## Ba3Zn2P4 in C2/m, no. 12, (010) surface, 4.3 Å thick layer
r2SCAN+D3(BJ)-ATM results
ionization potential: 2.4 eV